First-principles data

| compound | space group | theory | electron effective mass [electron masses] |
|---|---|---|---|
| C17H18O4S | #4 | r2SCAN+rVV10 | 8.80 |
| BiCd4O(BO3)3 | Cm | DFT (r2SCAN) | 1.10 |